Compound	Case	Method	Remark	Average majority-spin Ta d-level energy in the conduction band above the valence-band edge [eV]	Minimum energy of the spin-majority Ta d level in the CB, measured from the valence band maximum [eV]	Maximum energy of the majority-spin Ta d-like conduction-band resonance above E_VBM [eV]	Percent occupancy of the majority-spin Ta d resonant level in the conduction band [%]	Ta-projected weight of the spin-majority Ta d states in the conduction band [%]
rutile GeO2 (P42/mnm) with Ta/(Ta+Ge) = 6.25% (2.2×10²¹ cm⁻³)	neutral dopants arranged periodically, fixed undoped r2SCAN cell, without spin-orbit interaction	LAK on r2SCAN geometries	not checked against measurements	5.18	4.76	5.45	0.0	66